aqueous [Cr(OH)4(H2O)2]⁻ ion, octahedral, quartet by B3LYP-D4/C-PCM with 12 explicit outer waters → average Cr–O(hydroxide) bond length 1.972 Å, mean bond length ⟨Cr–Ow⟩ 2.099 Å, mean number of H-bonds donated by the solute to the outer waters 6.7, avg. no. of H-bonds accepted from outer H₂O 8.3